Simulation summary

CsNaSnN2 (space group P-4m2) by PET-OMat-S (machine-learned potential) → softest optical mode frequency at q = 0 (negative if unstable) 44.35 cm⁻¹
SiGe (space group Amm2) by GGA-PBE → softest optical mode frequency at q = 0 (negative if unstable) 74.35 cm⁻¹
MoSSe, sheet, uniaxially strained by +3.6% along a shortest lattice vector by Stillinger-Weber (force field) → softest optical mode frequency at q = 0 (negative if unstable) 199.8 cm⁻¹
Cu2O3 (space group Pn-3m) by LDA → softest optical mode frequency at q = 0 (negative if unstable) -135.0 cm⁻¹
WTi3O8 (space group P2/m) by PET-MAD-S 1.6 (machine-learned potential) → softest optical mode frequency at q = 0 (negative if unstable) 105.1 cm⁻¹
Ta3W2C5 (space group R-3m) by PET-OMat-S (machine-learned potential) → softest optical mode frequency at q = 0 (negative if unstable) 51.39 cm⁻¹
AgInAsCl (space group P3m1) by PET-MAD-S 1.6 (machine-learned potential) → softest optical mode frequency at q = 0 (negative if unstable) 24.32 cm⁻¹
perovskite-type RbNbO3 (space group Amm2) by GGA-PBEsol → softest optical mode frequency at q = 0 (negative if unstable) 29.63 cm⁻¹, orientationally averaged electronic relative permittivity εr,∞ 5.382, direction-averaged n(0) 2.320
cubic Laves phase ZrZn2, at 2.5 GPa by GGA-PBEsol → softest optical mode frequency at q = 0 (negative if unstable) 103.8 cm⁻¹
RuNiSi2 (space group P4/mmm), at 6 GPa by GGA-PBEsol → softest optical mode frequency at q = 0 (negative if unstable) 137.4 cm⁻¹
SnSi3 (space group Fmm2), +3% uniaxial strain along [001] by GGA-PBEsol → softest optical mode frequency at q = 0 (negative if unstable) 91.01 cm⁻¹
CaLuScTe2Se2 (space group P2/m) by PET-OMat-S (machine-learned potential) → softest optical mode frequency at q = 0 (negative if unstable) 60.66 cm⁻¹
RbPbBr3 (space group Pm-3m), with the lattice vectors of RbCdBr3 by PBE+D3(BJ) → softest optical mode frequency at q = 0 (negative if unstable) -30.37 cm⁻¹
GeSi3 (space group Pmn21), biaxial ε∥ = -1.5%, (001) plane by MACE-MPA-0 (machine-learned potential) → softest optical mode frequency at q = 0 (negative if unstable) 100.6 cm⁻¹
Cd2SeTe (space group P3m1), (0001)-plane biaxial strain: +1.6%, cell clamped out of plane by PBE+D3 → softest optical mode frequency at q = 0 (negative if unstable) 26.89 cm⁻¹
ScInN2 (space group P-4m2) by GGA-PBE → softest optical mode frequency at q = 0 (negative if unstable) 160.1 cm⁻¹
GaAlAsSb (space group P3m1), biaxial ε∥ = -1.6%, (0001) plane by PET-OMat-S (machine-learned potential) → softest optical mode frequency at q = 0 (negative if unstable) 51.48 cm⁻¹
Mg3Pb5S7Se (space group R3m) by PET-MAD-S 1.6 (machine-learned potential) → softest optical mode frequency at q = 0 (negative if unstable) 26.13 cm⁻¹
GaSc3N4 (space group Pmm2), at 2 GPa by GGA-PBE → softest optical mode frequency at q = 0 (negative if unstable) -55.89 cm⁻¹, orientationally averaged electronic relative permittivity εr,∞ 7.546, direction-averaged n(0) 2.747
MgZnNF (space group P-6m2), (0001)-plane biaxial strain: -3%, cell clamped out of plane by SevenNet-0 (machine-learned potential) → softest optical mode frequency at q = 0 (negative if unstable) -57.79 cm⁻¹
Sc5InN6 (space group P2/m) by GGA-PBE → softest optical mode frequency at q = 0 (negative if unstable) 119.9 cm⁻¹
HfNbCSi (space group R3m) by PET-OMAD-S (machine-learned potential) → softest optical mode frequency at q = 0 (negative if unstable) 131.1 cm⁻¹
A-type Lu2O3 (space group P-3m1), +0.75% biaxial strain in the (0001) plane by PET-OMat-S (machine-learned potential) → softest optical mode frequency at q = 0 (negative if unstable) 101.0 cm⁻¹
ZnB4Ge (space group Pmmm) by SevenNet-0 (machine-learned potential) (remark: doubtful: it relaxed to a cell whose proportions differ from the given one's by over 8%) → softest optical mode frequency at q = 0 (negative if unstable) -177.5 cm⁻¹